Sn substituting for Al at the (211) twin boundary of θ-CuAl2, 1.36 solute atoms per nm² by r²SCAN (remark: may include another fault beside the boundary) -> shortest Sn-Cu distance 2.60 Å, shortest Sn-Al distance 2.81 Å, Bader charge of the Sn solute -0.44 e, expansion normal to the boundary, relative to the clean one 0.06 Å